First-principles data

Task: estimate the HSE12 result for the (11-20) surface of Y2CN2O2 (P-3m1) (7.4 Å film).
Answer: E_vac − E_CBM 1.2 eV

Q: What does PET-OMat-S (machine-learned potential) give for Pd_Si (q = 0) in PPd8Si2 (No. 2) (33-atom supercell, referenced to the pure elements)?
A: The formation energy E_f is 2.7 eV.

Q: What does r2SCAN meta-GGA give for a thin film exposing the (110) face of Fe4Ir (~9 Å slab cut parallel to {310} of the cubic parent structure, with Mn occupying the outermost Fe sites)?
A: The work function Φ is 3.9 eV.

Q: What does PET-MAD-S 1.6 (machine-learned potential) give for Ca2F2S (No. 139)?
A: The bulk modulus is 67 GPa.